Calculated properties

Crystal; Symmetry; Case; Functional; Ionization potential (IP) [eV]
orthorhombic Ag2K2GeSe4; Fddd, orthorhombic; (010) slab, t_film = 13.7 Å; PBEsol; 5.1
monoclinic TiCs2F4Cl2; C2/m, monoclinic; (010) slab, t_film = 3.4 Å; HSE06; 7.9